Within PET-MAD-S 1.6+D3(BJ) (machine-learned potential), C₅H₄N₂O₃S₂ [P-1, triclinic] is found to have a lowest q = 0 optical phonon frequency ν_opt (minus sign if imaginary) of 59.53 cm-1.
Within PET-MAD-S 1.6 (machine-learned potential), Ga3 O7 V1 [R3m, rhombohedral] is found to have a lowest q = 0 optical phonon frequency ν_opt (minus sign if imaginary) of 26.89 cm-1.